crystal	symmetry	case	functional	result
orthorhombic Sc₅Ta₂B₁₂	Immm	(112) surface	r2SCAN	electron work function 3.78 eV
tetragonal CsHTe	P4/nmm	-	HSE06	formation energy from the elements -0.61 eV atom⁻¹
orthorhombic BaNiO₃	Pnma	-	r2SCAN	crystallographic density D_x 6.12 g/cm³; decomposition energy ΔE_d (compound minus competing phases) -106 meV/atom; atomization energy per atom 5.00 eV atom⁻¹
monoclinic LiVS₂	C2/m	-	r2SCAN	MFP below which phonons contribute 50% of κ_lat at 300 K (r²SCAN, BTE) 16.1 nm; r2SCAN BTE 4ph share of heat-carrying phonon scattering at T = 300 K 12.4 %
monoclinic Be₂B₂O₅	Cm	-	r2SCAN	crystallographic density D_x 3.05 g/cm³; decomposition energy ΔE_d (compound minus competing phases) 84 meV/atom; atomization energy per atom 6.48 eV atom⁻¹
triclinic Al₈Ti₈Ta₅Nb₃O₄₈	P1	-	r2SCAN	mean atomic volume 10.3 Å³/atom
triclinic Cu₃Cd₆In₃Sn₂S₁₄	P1	-	HSE06	calculated minimum direct energy gap 1.71 eV
monoclinic K₄MgS₃	C2/m	(132) surface	r2SCAN	specific surface energy 0.28 J/m^2
rhombohedral CaIn₂N₂	R-3m	-	r2SCAN	mean atomic volume 16.3 Å³/atom
monoclinic In₃Se₄	C2/m	-	r2SCAN	mean atomic volume 28.1 Å³/atom
trigonal MoSeS	P-3m1	-	r2SCAN+rVV10	total magnetic moment per atom 0.00 μB per atom
orthorhombic PdSn	Pnma	-	r2SCAN	ρ(300 K) for 8 nm × 8 nm wire from r2SCAN 24.9 μΩ-cm